Computed values

RuBiCaO6 in P-31c, #163, (2-1-12) face, O termination above a half-occupied layer of CaO2 and O by r2SCAN -> calculated forbidden gap width at the crystal surface 0.79 eV
ordered Mg0.5Zn0.5Se in I-42d, #122, (102) face, MgZnSe2 termination above MgZnSe2 by r2SCAN+rVV10 -> calculated forbidden gap width at the crystal surface 2.58 eV